(110)-oriented MgScNiCu surface in F-43m, d_slab = 8.8 Å by r2SCAN+rVV10 → work function 3.68 eV
RbIn5S8 in C2/m by DFT (LDA) → calculated widest gap near the Fermi level 1.131 eV, calculated gap between filled and empty levels 1.131 eV